[HSE06] Ra4TiO6 [R-3c, #167]: theoretical direct gap Eg^dir = 3.50 eV
[r2SCAN] LaVO4 [P21/c], (010) surface: γ_surf = 0.61 J m⁻²
[r2SCAN+U] MgW5O16 [Pc, #7]: volume = 13.1 A^3/atom
[r2SCAN] Ni3Pd [P2/m, #10], (001) surface plane, slab: large: adsorption energy E_ads of O at the r2SCAN level = 0.76 eV
[r2SCAN] NiCu16ZnGe6 [Pm, #6], (001) surface plane: ΔE_ads of undissociated H2 at the r²SCAN level = -0.33 eV
[r2SCAN+U] LiLa2FeO6 [I-42m, #121]: E_f = -2.51 eV per atom
[r2SCAN] SrPrAlO4 [I4mm, #107]: signed distance to the hull of all other phases (positive above) = -17 meV/atom
[r2SCAN+rVV10] AlSi6C6NH [P-3m1], orbitals: Al C H N Si: monolayer CBM C(s) fraction = 5 %, relative C-p weight at the conduction band edge of the isolated layer = 5 %, monolayer CBM H(s) fraction = 23 %, monolayer CBM N(s) fraction = 2 %, relative N-p weight at the conduction band edge of the isolated layer = 1 %, monolayer CBM Si(s) fraction = 0.00 %